Calculated properties

With r2SCAN, we obtain for CoMnN2 (space group R-3m) a shear elastic modulus of 138 GPa and an elastic modulus of 351 GPa.
With r2SCAN, we obtain for LiFe3Ni12 (space group Im-3m) a shear elastic modulus of 99 GPa and an elastic modulus of 254 GPa.
Calculations on CaFeSi2O6 (space group C2/c) with r²SCAN+U yield a shear elastic modulus of 51 GPa and an elastic modulus of 134 GPa. When it is measured, the shear modulus is 61 GPa (hedenbergite, single crystal, 298 K, isotropic aggregate value).
Calculations on PdCr2O6 (space group P4_2/mnm) with r²SCAN+U yield a shear elastic modulus of 98 GPa and an elastic modulus of 258 GPa.
With r2SCAN, we obtain for yttrium sesquitelluride (Y2Te3) (space group Fddd) a shear elastic modulus of 22.1 GPa and an elastic modulus of 54 GPa.
With r2SCAN, we obtain for CaSbF5 (space group Pbcm) a shear elastic modulus of 25 GPa and an elastic modulus of 66 GPa.
Calculations on Ti4Cd3 (space group I4/mmm) with r2SCAN yield a shear elastic modulus of 28 GPa and an elastic modulus of 76 GPa.
Calculations on Ni2Ge3O8 (space group Cmce) with r²SCAN+U yield a shear elastic modulus of 87 GPa and an elastic modulus of 224 GPa.
With r2SCAN, we obtain for ZrNb2C3 (space group Immm) a shear elastic modulus of 202 GPa and an elastic modulus of 489 GPa.
Calculations on Ta5Ga3 (space group I4/mcm) with r2SCAN yield a shear elastic modulus of 111 GPa and an elastic modulus of 281 GPa.
Calculations on keutschite (AgCu2AsS4) with r2SCAN yield a shear elastic modulus of 25 GPa and an elastic modulus of 67 GPa.
Calculations on MgFeCrO4 (space group Imma) with r²SCAN+U yield a shear elastic modulus of 75 GPa and an elastic modulus of 198 GPa.
Calculations on Li2TeS3 (space group P2_1/c) with r²SCAN+rVV10 yield a shear elastic modulus of 22 GPa and an elastic modulus of 52 GPa.
Calculations on Mg5Au4Ge (space group P4/mmm) with r2SCAN yield a shear elastic modulus of 27 GPa and an elastic modulus of 72 GPa.
With r²SCAN+U+rVV10, we obtain for ScMoO2 (space group C2/c) a shear elastic modulus of 64 GPa and an elastic modulus of 168 GPa.
Calculations on In2V2O7 (space group Fd-3m) with r²SCAN+U yield a shear elastic modulus of 66 GPa and an elastic modulus of 179 GPa.